When HfNb2TiC4 [C2/m] (-1% biaxial strain in the (100) plane) is calculated with MACE-MPA-0 (machine-learned potential), the cell volume per atom is 11.3 Å3/atom. When Ge2V2Te5 [P-3m1] (0% unlike-species pairs, P-3m1 ordering) is calculated with DFT-PBEsol (remark: doubtful), the electronic density of states near the Fermi level (within about 0.4 eV) is 0.784 states/eV per atom and the spin polarisation of the electronic states near the Fermi level is 64.12 %.